First-principles data

Within r2SCAN+rVV10, a surface Mo atom (bonded to 10 Mo, and to Cl of the adsorbate; level with the adsorbate-free surface's top heavy atom; one of 7 alike) beside reacted Si(nPr)Cl3 (split into C3H7Si (on Mo) and 3 × Cl (on Mo)) on bare Mo(110) (coverage 0.89 per nm²) (remark: other products may be lower) is found to have a shortest bond length Mo-Mo of 2.63 Å, a longest bond length Mo-Mo of 3.18 Å and a bond length Mo-Cl (to the adsorbate) of 2.59 Å.